[rVV10] YBr2Cl (space group P1): reciprocal of the direction-averaged inverse hole effective mass = 1.071 m₀, GH = 6.16 GPa, polycrystalline Young's modulus (Hill) = 15.97 GPa, isotropic Poisson ratio (VRH) = 0.297
[LDA] CdMg2Se2Te (space group Cmc21): reciprocal of the direction-averaged inverse hole effective mass = 0.369 m₀
[r²SCAN] ZnAlAsS (space group R3m): reciprocal of the direction-averaged inverse hole effective mass = 0.305 m₀
[GGA-PBEsol] Cu2MnZrTe4 (copper manganese zirconium telluride) (space group Fmm2) (remark: doubtful): reciprocal of the direction-averaged inverse hole effective mass = 0.982 m₀
[HSEsol] ordered Sn0.2Si0.4Ge0.4 (space group Cm): reciprocal of the direction-averaged inverse hole effective mass = 0.142 m₀, ΔH_mix relative to SnSi4 (C2/m) and SnGe4 (C2/m) = 9.463 meV atom⁻¹
[LDA] ordered Bi2Te1.5S1.5 (space group Pmn21): reciprocal of the direction-averaged inverse hole effective mass = 0.407 m₀, ΔH_mix relative to Bi2S3 (Pnma) and Bi2Te3 (Pnma) = 52.23 meV atom⁻¹
[HSE12] Cu4SnGeS6 (space group Cm) (remark: doubtful): reciprocal of the direction-averaged inverse hole effective mass = 0.408 m₀
[AM05] InGa6P7 (indium gallium phosphide) (space group Imm2): reciprocal of the direction-averaged inverse hole effective mass = 0.252 m₀
[r²SCAN] BaSn2Te3 (barium tin telluride) (space group P-3m1): reciprocal of the direction-averaged inverse hole effective mass = 0.201 m₀
[HSE] Cd3WN4 (space group I-42m) (remark: doubtful): reciprocal of the direction-averaged inverse hole effective mass = 0.870 m₀
[vdW-DF2] Rb2LiIrI6 (rubidium lithium iridium iodide) (space group P-3m1) (remark: doubtful): reciprocal of the direction-averaged inverse hole effective mass = 2.220 m₀
[GGA-PBEsol] Zn7S6Te (space group Imm2): reciprocal of the direction-averaged inverse hole effective mass = 0.354 m₀, GH = 32.73 GPa, polycrystalline Young's modulus (Hill) = 85.41 GPa, highest Γ-point phonon frequency of the simulation cell = 332.6 cm^-1, isotropic Poisson ratio (VRH) = 0.305, longitudinal sound velocity vl (polycrystalline) = 5.066 km s⁻¹